1. V5Si3(101) (I4/mcm)/BaAl2O4(0001) (P6322) junction: r2SCAN+rVV10 (remark: this method failed a lab check: work of separation) work of separation (WoS) 2.07 J m⁻²